Within transition-state theory on optB88-vdW//r2SCAN+rVV10, the reaction Ru(tmm)(CO)3 → RuC7H6O3* (in which its C bonds to the surface's O; Ru(tmm)(CO)3 = tricarbonyl(trimethylenemethane)ruthenium) on clean a-HfO2 surface (at a gas pressure of 10 Pa, in a 1.19 nm² simulation cell) (remark: r2SCAN+rVV10 missed its lab check on sticking probabilities; one patch of a glass that a learned potential made; the adsorbed molecule has a nearly broken bond) is found to have a Arrhenius activation energy of the reaction from the adsorbed state (250 °C) of 0.33 eV, a log10 of the rate constant of the reaction from the adsorbed state in s⁻¹ (250 °C) of 9.5 and a log10 of the forward rate per site in s⁻¹, ignoring the reverse reaction (250 °C) of 4.1.